First-principles data

DFT-HSE06 predicts that an arsenic interstitial in zinc-blende AlSb (remark: a lower state may be missing; a charge may not be stable; this method missed its lab check on levels) has an emission linewidth at room temperature for electron capture by the 0 charge state of 0.23 eV.